compound	system	theory	remark	result
Zn_Hf defect near the interface between amorphous HfO$_{2}$ and the amorphous InGaZnO$_{4}$ beneath it	a-HfO$_{2}$ side, 2.6 Å from interface 2, site with 6 O nearest neighbors	HSE06 hybrid DFT	one site in one model; shallow levels aren't counted; includes a wider rearrangement of the stack	energetically favored charge state with the Fermi level at the top of the valence band of amorphous InGaZnO$_{4}$ 2 e; equilibrium defect charge in the n-type limit, E$_{F}$ = E$_{C}$ of amorphous InGaZnO$_{4}$ -2 e
an O vacancy with 2 N in place of 2 O beside it near the interface of amorphous SiO2 on amorphous InGaZnO4 (model 2)	2.3 Å into the amorphous InGaZnO4 from interface 1	TASK	one site in one model; shallow levels aren't counted; involves a charge at which two N have bonded as N2 or its anion; the defect moves or rebonds away from this site; includes a wider rearrangement of the stack; its depth differs with its charge	energetically favored charge state with the Fermi level at the top of the valence band of amorphous InGaZnO$_{4}$ 6 e